First-principles data

Formula, Space group, System, Theory, Result, measured
KCsI₂O₆, Pm, -, DD-RSH-CAM, onset of strong absorption (10 per μm) 6.252 eV; reflectance at 589 nm 7.648 %; refractive index at 589 nm 1.764; extinction coefficient at 589 nm 0.000; refractive index at 193 nm 2.313; extinction coefficient at 193 nm 0.226, -
LiNaRb₄B₂P₄, Cm, -, HSE, onset of strong absorption (10 per μm) 2.907 eV; reflectance at 589 nm 17.60 %; refractive index at 589 nm 2.445; extinction coefficient at 589 nm 0.000; refractive index at 193 nm 1.622; extinction coefficient at 193 nm 1.119, -
Li₃AsO₄, P4̄3n, "+3% biaxial strain in the (001) plane, other dimensions held", HSE, onset of strong absorption (10 per μm) 6.709 eV; reflectance at 589 nm 5.758 %; refractive index at 589 nm 1.631; extinction coefficient at 589 nm 0.000; refractive index at 193 nm 1.994; extinction coefficient at 193 nm 0.050, -
InGeP, P3m1, on the lattice of AlGeP, OFR2, onset of strong absorption (10 per μm) 2.147 eV; reflectance at 589 nm 38.16 %; refractive index at 589 nm 4.191; extinction coefficient at 589 nm 0.400; refractive index at 193 nm 1.292; extinction coefficient at 193 nm 2.829, -
2H delafossite AlAgO₂, -, "+2.4% biaxial strain in the (11-20) plane, other dimensions held", r²SCAN, onset of strong absorption (10 per μm) 3.338 eV; reflectance at 589 nm 18.09 %; refractive index at 589 nm 2.480; extinction coefficient at 589 nm 0.000; refractive index at 193 nm 0.906; extinction coefficient at 193 nm 0.919, -
LiNbO3-type ZnGeO₃, R3c, -1.6% biaxial strain in the (11-20) plane, GGA-PBEsol, onset of strong absorption (10 per μm) 3.655 eV; reflectance at 589 nm 15.21 %; refractive index at 589 nm 2.279; extinction coefficient at 589 nm 0.013; refractive index at 193 nm 2.300; extinction coefficient at 193 nm 0.677, -
Zn₃Cd₃Se₅Te, P3m1, -, HSE, onset of strong absorption (10 per μm) 3.330 eV; reflectance at 589 nm 21.53 %; refractive index at 589 nm 2.724; extinction coefficient at 589 nm 0.129; refractive index at 193 nm 2.232; extinction coefficient at 193 nm 1.728, -
ZnMgSi₂O₆, P3m1, -, r²SCAN, onset of strong absorption (10 per μm) 4.304 eV; reflectance at 589 nm 10.33 %; refractive index at 589 nm 1.946; extinction coefficient at 589 nm 0.031; refractive index at 193 nm 2.002; extinction coefficient at 193 nm 0.485, -
SiSe₂, Ibam, at 6 GPa, HSE06+D3, onset of strong absorption (10 per μm) 3.764 eV; reflectance at 589 nm 20.80 %; refractive index at 589 nm 2.677; extinction coefficient at 589 nm 0.000; refractive index at 193 nm 2.955; extinction coefficient at 193 nm 1.875, -
SnHf₃Cd₄O₁₂, P1̄, -, r²SCAN, onset of strong absorption (10 per μm) 4.233 eV; reflectance at 589 nm 13.61 %; refractive index at 589 nm 2.169; extinction coefficient at 589 nm 0.000; refractive index at 193 nm 2.593; extinction coefficient at 193 nm 1.022, -
wurtzite-stannite ZnCu₂SiSe₄, -, -, HSE12, onset of strong absorption (10 per μm) 3.512 eV; reflectance at 589 nm 22.46 %; refractive index at 589 nm 2.802; extinction coefficient at 589 nm 0.003; refractive index at 193 nm 2.667; extinction coefficient at 193 nm 1.515, -
Pb₂BaTe₃, P3̄m1, +0.5% biaxial strain in the (0001) plane, HSE, onset of strong absorption (10 per μm) 2.384 eV; reflectance at 589 nm 37.74 %; refractive index at 589 nm 4.184; extinction coefficient at 589 nm 0.089; refractive index at 193 nm 0.908; extinction coefficient at 193 nm 1.368, -
Fr₂TeCl₆, Fm3̄m, -, r²SCAN, onset of strong absorption (10 per μm) 3.186 eV; reflectance at 589 nm 12.98 %; refractive index at 589 nm 2.127; extinction coefficient at 589 nm 0.000; refractive index at 193 nm 0.186; extinction coefficient at 193 nm 0.428, -
Cu3AsS4, Fmm2, -, r²SCAN, onset of strong absorption (10 per μm) 0.808 eV; reflectance at 589 nm 29.68 %; refractive index at 589 nm 3.103; extinction coefficient at 589 nm 0.904; refractive index at 193 nm 2.428; extinction coefficient at 193 nm 1.282, "Cu3AsS4 (enargite, Pmn21): refractive index 3.14 (greatest principal value)"
Zn₈SeTe₇, Pmm2, +3.6% shear strain between [100] and [001], TPSSh, onset of strong absorption (10 per μm) 3.038 eV; reflectance at 589 nm 25.56 %; refractive index at 589 nm 3.043; extinction coefficient at 589 nm 0.068; refractive index at 193 nm 1.824, -
MoHgO₄, P2/c, -, TPSS, onset of strong absorption (10 per μm) 2.436 eV; reflectance at 589 nm 27.75 %; refractive index at 589 nm 3.216; extinction coefficient at 589 nm 0.168; refractive index at 193 nm 1.723; extinction coefficient at 193 nm 1.039, -